According to PET-OMat-S (machine-learned potential), Mn3Fe2Co2 (Fmmm) (+2.4% uniaxial strain along [001]) has a volume of 11.4 Å³/atom.